Calculated properties

Fe on the Cr site (FeCr) in calcite-type CrBO3 (1 in 8) was studied in r2SCANh (remark: doubtful), where its calculated widest band gap in the vicinity of the Fermi level equals 2.752 eV.
Within r²SCAN, a neutral Si vacancy (site 4 of 8) in SnGe3Si8 [P1] (24-atom cell, from the pure elements) is found to have a ΔEf of 2.95 eV.
a (11-20)-oriented FePd surface [R-3m, rhombohedral] (4.0 Å film) was studied in DFT-LDA (remark: doubtful: it includes the strain energy of another functional's geometry), where its surface energy γ equals 2.42 J m-2.
Within GGA-PBEsol, a (110)-oriented full-Heusler MnRh2Sn surface (4.4 Å film) is found to have a surface energy γ of 1.65 J m-2.
ScGaO3 [C2/m, monoclinic] was studied in DFT-LDA (remark: doubtful: it includes the strain energy of another functional's geometry), where its formation energy from the elements equals -3.00 eV per atom.
The (11-20) surface of Cr2SbTe [P-6m2] (6.0 Å film) was studied in GGA-PBEsol, where its net spin moment equals 1.62 μB/atom.
Within GGA-PBE, HfTa2Nb3N6 [Cm, monoclinic] is found to have a formation energy from the elements of -1.07 eV per atom.
HfW2TiO8 [Cmmm, orthorhombic] was studied in revPBE, where its density of states within about 0.4 eV of the Fermi energy equals 0.410 states/eV per atom.
TiHf2NbO8 [C2/m, monoclinic] was studied in AM05 (remark: doubtful), where its density of states within about 0.4 eV of the Fermi energy equals 0.348 states/eV per atom and its spin polarisation near the Fermi level equals 13.83 %.
Within GGA-PBEsol, Y2ScAlN4 [Cm, monoclinic] is found to have a formation energy from the elements of -1.55 eV per atom.
A free-standing 2D crystal of BiSb3Te5Se was studied in PET-OMAD-S (machine-learned potential), where its formation energy from the elements equals -0.14 eV per atom.
A free-standing 2D crystal of ZrSn2PtSe8 [P2/m, monoclinic] (2 layers) was studied in PBE+D3(BJ), where its energy of cleavage equals 0.38 J m-2.